ZrSn2S2Se4 in #8; DFT (LDA) (remark: doubtful: the gap is so narrow that the bands may be inverted); directional harmonic mean hole mass ⟨1/mh*⟩⁻¹: 0.394 mₑ
In4Al2SbAs5 in #156; DFT (PBEsol) (remark: without LO-TO splitting); highest phonon wavenumber at q = 0 (without LO–TO splitting): 341 1/cm